orthorhombic lithium calcium arsenide (LiCaAs) [Pnma]
functional: r2SCAN+rVV10
volume: 20.2 Å³/atom

rhombohedral hafnium nitride (Hf$_{4}$N$_{3}$) [R3m]
functional: DFT (r2SCAN)
E$_{f}$: -1.67 eV per atom

tetragonal Ti$_{2}$GeO$_{6}$ [P4$_{2}$/mnm]
functional: r2SCAN, of the electrons alone, at long wavelengths
birefringence Δn: 0.195
optical index n: 2.442

CuSn2As3 [Cc]
functional: DFT (PBEsol)
magnetic moment: 0.00 μ_B/atom

alpha-copper(II) iodate
functional: r2SCAN+U+rVV10
magnetic moment: 0.00 μ_B/atom

NaPtGe3 [I4mm]
functional: linear response in r2SCAN
EPC constant λ calculated with r2SCAN: 0.93

hexagonal hafnium zinc nitride (Hf$_{2}$ZnN) [P6$_{3}$/mmc]
functional: r2SCAN, from the optical spectrum
plasma frequency ω$_{p}$ of the free electrons: 3.95 eV

Pt2Te2Se [R-3m], temperature: 300
functional: Boltzmann equation in PET-OMAD, on a structure that the potential relaxed and DFT didn't
remark: without scattering by electrons; metallic, and in good metals electrons carry most of the heat; the lattice part leaves out scattering by electrons, so may be too high
mean phonon thermal conductivity κ$_{ph}$ at 300 K from the Peierls-Boltzmann equation with a learned interatomic potential: 4.64 W m⁻¹ K⁻¹
orientation-averaged phonon thermal conductivity at 300 K excluding phonon-isotope scattering (BTE with MLIP force constants): 4.72 W m⁻¹ K⁻¹